crystal	space group	case	functional	mean distance to the nearest neighbour [Å]	distance between the film's outermost nuclei [Å]	shortest distance between two atoms [Å]
PtSeTe	P$\bar{3}$m1, #164	(11$\bar{2}$0) slab, 3.9 Å film	DFT (PBE)	2.495	2.382	2.418
TiVO4	Cmmm	(100) surface, 6.4 Å film	DFT-LDA	1.802	5.993	1.711